Computed values

According to r2SCAN, an O atom (bonded to 1 Ga and 2 Zn at 1.82 to 1.96 Å) in amorphous InGaZnO4 with a low mass density of 5.24 g cm⁻³ (defect-free, quenched sample 7) (remark: such values missed their lab check; a learned potential made the glass) has an electric quadrupole coupling constant C_Q of the O-17 nucleus of 3.59 MHz and an electric field gradient asymmetry parameter of 0.39.
According to r2SCAN, an O atom (bonded to 2 In and 1 Ga; to 3 In and 1 Ga without the defect; 2.06 Å from the defect) at an O vacancy (charge +2; the missing O was bonded to 1 In and 2 Ga; nearest metals In at 2.1 Å, Ga at 2.2 Å, Ga at 2.3 Å, Ga at 2.7 Å and Ga at 3.2 Å) in amorphous InGaO_x (In/Ga = 1/1) (remark: such values missed their lab check; a learned potential made the glass; includes a lasting rearrangement of the glass) has an electric quadrupole coupling constant C_Q of the O-17 nucleus of -3.39 MHz and an electric field gradient asymmetry parameter of 0.76.
According to HSE06 on r2SCAN geometries, an O atom (of a hydroxyl; neighbours In at 2.16 Å (which has 6 O), Zn at 2.16 Å (5 O), Zn at 2.18 Å (5 O); H at 0.966 Å; 0.97 Å from the defect) at interstitial H (charge +1; as a hydroxyl; nearest metals Zn at 2.6 Å, Zn at 2.6 Å, In at 2.6 Å, Zn at 2.8 Å and Zn at 2.8 Å) in amorphous In-Ga-Zn oxide (In:Ga:Zn = 5:1:6) (remark: such values missed their lab check; a learned potential made the glass; includes a lasting rearrangement of the glass) has an electric quadrupole coupling constant C_Q of the O-17 nucleus of -7.05 MHz and an electric field gradient asymmetry parameter of 0.63.